Computed values

r²SCAN gives a lutetium–tungsten defect pair (LuHf–WHf) in baddeleyite-type hafnium oxide (lowest-energy configuration for each charge state) (remark: not checked against measurements) a V_rel (q = 0) of 0.4 Å³.

r²SCAN gives an aluminum–silicon defect pair (AlSi–SiC) in 4H-silicon carbide [P6_3mc] (lowest-energy configuration for each charge state) (remark: not checked against measurements) a V_rel (q = 0) of 17.2 Å³, a biaxial strain coefficient of the formation energy, (001) plane, tensile strain positive, charge state q = 0 of -573 meV/% and a formation energy change per unit tensile strain under [100] uniaxial stress, defect charge 0 of -229 meV/%.

HSE06 gives an aluminum–gallium defect pair (AlGe–GaGe) in rutile germanium dioxide (lowest-energy configuration for each charge state) (remark: the pair may not be bound; not checked against measurements) an Ω_rel for q = -2 with E_F at the valence-band maximum of 3.9 Å³, a relaxation volume of the defect with charge -2, electron chemical potential at the CBM of -13.0 Å³, a biaxial strain coefficient of the formation energy ((001) plane, tensile strain positive) in charge state -2, Fermi energy at the valence-band maximum of -79 meV/% and a dE_f/dε (uniaxial stress ∥ [100], tensile ε > 0, q = -2, E_F = E_VBM) of -22 meV/%.

r²SCAN gives a sulfur-on-phosphorus substitution (SP) in gallium phosphide (GaP) (lowest-energy configuration for each charge state) (remark: not checked against measurements) an Ω_rel for q = +1 with E_F at the valence-band maximum of 2.3 Å³, a relaxation volume of the defect with charge +1, electron chemical potential at the CBM of -0.7 Å³, a biaxial strain coefficient of the formation energy ((001) plane, tensile strain positive) in charge state +1, Fermi energy at the valence-band maximum of -15 meV/% and a dE_f/dε (uniaxial stress ∥ [110], tensile ε > 0, q = +1, E_F = E_VBM) of -7 meV/%.

HSE06 gives Zn on Al's site next to a vacancy of Al in α-Al2O3 [R-3c] (in its lowest form at each charge) (remark: the spin is unsure; not checked against measurements) an Ω_rel for q = -1 with E_F at the valence-band maximum of 9.3 Å³ and a relaxation volume of the defect with charge -1, electron chemical potential at the CBM of 1.1 Å³.

DD-r²SCAN predicts that a boron–scandium defect pair (BMg–ScMg) in magnesium oxide (MgO) (lowest-energy configuration for each charge state) (remark: not checked against measurements) has an Ω_rel for q = +1 with E_F at the valence-band maximum of 5.6 Å³ and a relaxation volume of the defect with charge +1, electron chemical potential at the CBM of 16.0 Å³.

HSE06 predicts that a cobalt-on-zinc substitution (CoZn) in zinc selenide (ZnSe) (lowest-energy configuration for each charge state) (remark: not checked against measurements) has a V_rel (q = 0) of -1.0 Å³, a biaxial strain coefficient of the formation energy, (001) plane, tensile strain positive, charge state q = 0 of 3 meV/% and a formation energy change per unit tensile strain under [110] uniaxial stress, defect charge 0 of 2 meV/%.

DD-r²SCAN gives a silicon–carbon defect pair (Si_C–C_i) in cubic diamond (carbon) (lowest-energy configuration for each charge state) an Ω_rel for q = -2 with E_F at the valence-band maximum of 19.2 Å³, a relaxation volume of the defect with charge -2, electron chemical potential at the CBM of 17.5 Å³, a lower bound over defect orientations of the formation energy change per unit tensile biaxial strain in the (001) plane, charge -2, Fermi level at VBM of -1261 meV/%, a biaxial strain coefficient of the defect formation energy ((001) plane, tensile positive), highest value over all orientations, charge state -2, Fermi energy at the valence-band edge of -495 meV/%, a strain sensitivity of the defect formation energy under [110] uniaxial tensile stress, signed minimum over orientations (q = -2, Fermi level at VBM) of -703 meV/% and a max ∂E_form/∂ε for [110] uniaxial stress, tension positive, maximum taken over orientations, charge state q = -2, ε_F = VBM of -196 meV/%.

r²SCAN gives a nitrogen–platinum defect pair (NSi–PtSi) in silicon (Si) (lowest-energy configuration for each charge state) an Ω_rel for q = +1 with E_F at the valence-band maximum of -27.0 Å³, a relaxation volume of the defect with charge +1, electron chemical potential at the CBM of -29.8 Å³, a biaxial strain coefficient of the formation energy ((001) plane, tensile strain positive) in charge state +1, Fermi energy at the valence-band maximum of 206 meV/%, a strain sensitivity of the defect formation energy under [110] uniaxial tensile stress, signed minimum over orientations (q = +1, Fermi level at VBM) of 18 meV/% and a max ∂E_form/∂ε for [110] uniaxial stress, tension positive, maximum taken over orientations, charge state q = +1, ε_F = VBM of 175 meV/%.

r²SCAN predicts that Mg on In's site next to Sn on In's site in bixbyite In2O3 [Ia-3] (in its lowest form at each charge) (remark: not checked against measurements) has an Ω_rel for q = +1 with E_F at the valence-band maximum of -6.6 Å³ and a relaxation volume of the defect with charge +1, electron chemical potential at the CBM of -1.2 Å³.

r²SCAN gives a cadmium–iron defect pair (CdGa–FeGa) in gallium nitride (GaN) (lowest-energy configuration for each charge state) (remark: the spin is unsure; not checked against measurements) an Ω_rel for q = +1 with E_F at the valence-band maximum of 7.6 Å³, a relaxation volume of the defect with charge +1, electron chemical potential at the CBM of 13.3 Å³, a biaxial strain coefficient of the formation energy ((001) plane, tensile strain positive) in charge state +1, Fermi energy at the valence-band maximum of -161 meV/%, a strain sensitivity of the defect formation energy under [100] uniaxial tensile stress, signed minimum over orientations (q = +1, Fermi level at VBM) of -75 meV/% and a max ∂E_form/∂ε for [100] uniaxial stress, tension positive, maximum taken over orientations, charge state q = +1, ε_F = VBM of -33 meV/%.

HSE06 predicts that a niobium–yttrium defect pair (NbZr–YZr) in baddeleyite (zirconia) (lowest-energy configuration for each charge state) (remark: not checked against measurements) has an Ω_rel for q = +1 with E_F at the valence-band maximum of 3.0 Å³ and a relaxation volume of the defect with charge +1, electron chemical potential at the CBM of 2.4 Å³.

r²SCAN gives a carbon interstitial (C_i) in aluminum arsenide (AlAs) (in the energetically most favorable arrangement on its migration route) (remark: a rival form or path lies close; not checked against measurements) an Ω_rel for q = -2 with E_F at the valence-band maximum of 4.1 Å³ and a relaxation volume of the defect with charge -2, electron chemical potential at the CBM of 10.4 Å³.

DD-r²SCAN predicts that Re on In's site in zinc-blende InP [F-43m] (in its lowest form at each charge) has an Ω_rel for q = +1 with E_F at the valence-band maximum of -11.4 Å³, a relaxation volume of the defect with charge +1, electron chemical potential at the CBM of 2.7 Å³, a biaxial strain coefficient of the formation energy ((001) plane, tensile strain positive) in charge state +1, Fermi energy at the valence-band maximum of 46 meV/% and a dE_f/dε (uniaxial stress ∥ [110], tensile ε > 0, q = +1, E_F = E_VBM) of 23 meV/%.

HSE06 predicts that a fluorine–fluorine defect pair (FO–FO) in wurtzite beryllium oxide (lowest-energy configuration for each charge state) (remark: not checked against measurements) has an Ω_rel for q = -2 with E_F at the valence-band maximum of 18.0 Å³, a relaxation volume of the defect with charge -2, electron chemical potential at the CBM of 1.9 Å³, a biaxial strain coefficient of the formation energy ((001) plane, tensile strain positive) in charge state -2, Fermi energy at the valence-band maximum of -433 meV/%, a strain sensitivity of the defect formation energy under [100] uniaxial tensile stress, signed minimum over orientations (q = -2, Fermi level at VBM) of -236 meV/% and a max ∂E_form/∂ε for [100] uniaxial stress, tension positive, maximum taken over orientations, charge state q = -2, ε_F = VBM of -39 meV/%.

HSEsol predicts that a calcium-on-lanthanum substitution (CaLa) in rhombohedral perovskite lanthanum aluminate (lowest-energy configuration for each charge state) (remark: rough, as the host's stress is far from linear; not checked against measurements) has a V_rel (q = 0) of -1.8 Å³.

r²SCAN predicts that a phosphorus interstitial (P_i) in titanium disilicide (TiSi2) [Fddd] (minimum-energy configuration, P_Si plus kicked-out Si, P coordination 5 Ti + 9 Si, off-lattice host Si) (remark: rough, from a coarse k-mesh) has a relaxation volume of 16.2 Å³.

r²SCAN predicts that a zirconium–zirconium defect pair (ZrY–ZrY) in C-type yttrium oxide (lowest-energy configuration for each charge state) (remark: the pair may not be bound; not checked against measurements) has an Ω_rel for q = +2 with E_F at the valence-band maximum of -13.6 Å³, a relaxation volume of the defect with charge +2, electron chemical potential at the CBM of -4.9 Å³, a lower bound over defect orientations of the formation energy change per unit tensile biaxial strain in the (001) plane, charge +2, Fermi level at VBM of 120 meV/%, a biaxial strain coefficient of the defect formation energy ((001) plane, tensile positive), highest value over all orientations, charge state +2, Fermi energy at the valence-band edge of 129 meV/%, a strain sensitivity of the defect formation energy under [110] uniaxial tensile stress, signed minimum over orientations (q = +2, Fermi level at VBM) of 34 meV/% and a max ∂E_form/∂ε for [110] uniaxial stress, tension positive, maximum taken over orientations, charge state q = +2, ε_F = VBM of 62 meV/%.

HSE06 predicts that a beryllium–hafnium defect pair (BeGa–HfGa) in beta-gallium oxide (lowest-energy configuration for each charge state) (remark: not checked against measurements) has a V_rel (q = 0) of -1.1 Å³, a biaxial strain coefficient of the formation energy, (001) plane, tensile strain positive, charge state q = 0 of 8 meV/% and a formation energy change per unit tensile strain under [100] uniaxial stress, defect charge 0 of -5 meV/%.

HSE06 predicts that a beryllium–vacancy defect pair (BeB–VN) in boron nitride (BN) [F-43m] (lowest-energy configuration for each charge state) (remark: not checked against measurements) has a V_rel (q = 0) of 0.4 Å³, a biaxial strain coefficient of the formation energy, (001) plane, tensile strain positive, charge state q = 0 of -16 meV/%, a lowest slope of formation energy vs. tensile strain among defect orientations, uniaxial stress along [110], charge 0 of -22 meV/% and a rate of change of the formation energy with uniaxial-stress tensile strain along [110], q = 0, highest value over orientations of 6 meV/%.

r²SCAN predicts that a carbon–vacancy defect pair (C_i–V_Zr) in AlZr3 [Pm-3m] (remark: probably only metastable against splitting into two defects) has a point-defect relaxation volume from a 216-site supercell calculation of 1.6 Å³, a minimum interatomic distance between the defect atom and Zr of 2.19 Å and a separation between the C defect and the vacancy center of 2.15 Å.

r²SCAN gives a titanium–vacancy defect pair (TiNb–VNb) in niobium (Nb) (in the energetically most favorable arrangement on its migration route) (remark: a rival form or path lies close; the same calculation in PBEsol missed its lab check) a relaxation volume of -8.8 Å³.

DD-r²SCAN predicts that an iridium-on-gallium substitution (IrGa) in gallium arsenide (GaAs) (lowest-energy configuration for each charge state) (remark: the spin is unsure) has a V_rel (q = 0) of -2.0 Å³, a minimum dE_f/dε over defect orientations for biaxial tensile strain in the (001) plane, charge state 0 of -59 meV/%, a maximum dE_f/dε over defect orientations for biaxial tensile strain in the (001) plane, charge state 0 of 45 meV/%, a lowest slope of formation energy vs. tensile strain among defect orientations, uniaxial stress along [110], charge 0 of -29 meV/% and a rate of change of the formation energy with uniaxial-stress tensile strain along [110], q = 0, highest value over orientations of 22 meV/%.

HSE06 gives a fluorine–tantalum defect pair (FO–TaHf) in ordered Hf0.5Zr0.5O2 [Pc] (chemically ordered alloy, most stable configuration at every charge state) (remark: the pair may not be bound; not checked against measurements) an Ω_rel for q = +1 with E_F at the valence-band maximum of -1.0 Å³ and a relaxation volume of the defect with charge +1, electron chemical potential at the CBM of 0.8 Å³.